Compound & Space group & Functional & Direct absorption edge (α = 1 μm⁻¹) [eV] & Calculated absorption onset relative to the band gap [eV] & Direct absorption edge (α = 10 μm⁻¹) [eV] & Linear absorption coefficient (direct transitions, 589 nm) [per μm] & Ideal solar conversion efficiency of a 0.5 micron thick PV cell without phonon-assisted absorption [%] \\
\hline
RbK5H6 & C2/m & r2SCAN shifted to the HSE06 gap & 4.36 & 0.00 & 4.48 & 0.00 & 0.0 \\
C6H9N2O5P & Cc & r2SCAN+rVV10 shifted to the HSE06 gap & 4.68 & 0.13 & 4.78 & 0.00 & 0.0 \\
La2NICl2 & C2/m & r2SCAN+rVV10 shifted to the HSE06 gap & 3.28 & 0.30 & 4.03 & 0.00 & 2.2 \\
Fe2GeO5 & P-1 & r2SCAN+U shifted to the HSE06 gap & 3.33 & 0.38 & 3.93 & 0.00 & 1.9 \\
LaOS & I4/mmm & r2SCAN shifted to the HSE06 gap & 3.65 & 0.61 & 4.36 & 0.00 & 1.9 \\
CsRbCdBr4 & Ama2 & r2SCAN+rVV10 shifted to the HSE06 gap & 4.75 & 0.01 & 5.16 & 0.00 & 0.0 \\
Al2VF9 & P-3m1 & r2SCAN+U shifted to the HSE06 gap & 3.75 & 0.17 & 7.23 & 0.00 & 0.3 \\
CsRb2Al3F12 & R-3m & r2SCAN shifted to the HSE06 gap & 8.68 & 0.07 & 10.42 & 0.00 & 0.0 \\
Rb2TeBr2Cl4 & I4/m & r2SCAN+rVV10 shifted to the HSE06 gap & 3.25 & 0.40 & 3.31 & 0.00 & 2.2 \\
C12H14FeN2O2S2 & P-1 & r2SCAN+rVV10 shifted to the HSE06 gap & 3.51 & 0.30 & 4.53 & 0.00 & 1.8 \\
Rb2ZnSi2O6 & C2221 & r2SCAN shifted to the HSE06 gap & 6.01 & 0.12 & 7.41 & 0.00 & 0.0 \\
Rb2Si2O5 & C2/c & r2SCAN shifted to the HSE06 gap & 6.12 & 0.35 & 7.83 & 0.00 & 0.0 \\
Cs2P2S6 & Immm & r2SCAN+rVV10 shifted to the HSE06 gap & 3.14 & 0.23 & 3.64 & 0.00 & 3.3 \\
K2CdF4 & Pbam & r2SCAN shifted to the HSE06 gap & 7.09 & 0.88 & 7.50 & 0.00 & 0.0 \\
Ba3ScB9O18 & P6_3/m & r2SCAN shifted to the HSE06 gap & 7.52 & 0.19 & 7.71 & 0.00 & 0.0 \\
TlPb2BrCl4 & C2/m & r2SCAN+rVV10 shifted to the HSE06 gap & 4.02 & 0.33 & 4.34 & 0.00 & 0.2 \\
C15H18O5 & P2_1 & r2SCAN+rVV10 shifted to the HSE06 gap & 3.70 & 0.02 & 3.70 & 0.00 & 0.6 \\
KBa2PaO5 & Immm & r2SCAN shifted to the HSE06 gap + spin-orbit coupling & 4.83 & 0.77 & 5.77 & 0.00 & 0.0 \\
NaInAs2O7 & C2/c & r2SCAN shifted to the HSE06 gap & 5.07 & 0.44 & 5.93 & 0.00 & 0.0 \\
CrPO4 & Pnma & r2SCAN+U shifted to the HSE06 gap & 4.46 & 0.07 & 4.60 & 0.00 & 0.0 \\
KLaMo2O8 & P-3m1 & r2SCAN shifted to the HSE06 gap & 5.68 & 0.04 & 5.81 & 0.00 & 0.0 \\
Rb2UF8 & Imm2 & r2SCAN shifted to the HSE06 gap & 4.68 & 0.04 & 4.75 & 0.00 & 0.0 \\
KNaMgCl4 & P2_1/m & r2SCAN+rVV10 shifted to the HSE06 gap & 6.42 & 0.07 & 7.29 & 0.00 & 0.0 \\
CaMn2O4 & Fddd & r2SCAN+U shifted to the HSE06 gap & 3.98 & 0.40 & 4.83 & 0.00 & 0.1 \\